RbCrC2O6 (#148), neutral V_{Cr}, calculated in a cell of 40 atoms by r²SCAN+rVV10 => calculated largest energy gap near the Fermi level 2.017 eV, calculated highest occupied to lowest unoccupied eigenvalue gap 0.165 eV
indium gallium phosphide (In5GaP6) (#21), neutral V_{P} (next to 1 Ga and 3 In), calculated in a cell of 24 atoms by HSE06 => calculated largest energy gap near the Fermi level 0.693 eV, calculated highest occupied to lowest unoccupied eigenvalue gap 0.000 eV
CdZnGeO4 (#8), N_{O} (site 4 of 8), with 4.17% nitrogen by PBEsol0 => calculated largest energy gap near the Fermi level 2.628 eV, calculated highest occupied to lowest unoccupied eigenvalue gap 2.628 eV, total spin magnetic moment of the cell 1 μB, highest spin moment of any atom 0.628 μB
titanite-type CaGe2O5 (#15) by HSE12 => calculated largest energy gap near the Fermi level 5.256 eV, calculated highest occupied to lowest unoccupied eigenvalue gap 5.256 eV
lanthanum gold sulfide (LaAuS2) (#57), neutral S_{i}, calculated in a cell of 32 atoms by HSE06 => calculated largest energy gap near the Fermi level 1.995 eV, calculated highest occupied to lowest unoccupied eigenvalue gap 1.995 eV
aluminum orthovanadate (#30), Br_{O} (next to 2 Al and 1 V), 1 out of 16 by DD-RSH-CAM => calculated largest energy gap near the Fermi level 3.408 eV, calculated highest occupied to lowest unoccupied eigenvalue gap 3.408 eV, total spin magnetic moment of the cell 1 μB
BaTiAs2O8 (#147), P_{As}, 1 out of 6 by HSE06 => calculated largest energy gap near the Fermi level 4.599 eV, calculated highest occupied to lowest unoccupied eigenvalue gap 4.599 eV
Dion–Jacobson layered perovskite CsBiNb2O7 by r²SCAN+D3(BJ) => calculated largest energy gap near the Fermi level 3.025 eV, calculated highest occupied to lowest unoccupied eigenvalue gap 3.025 eV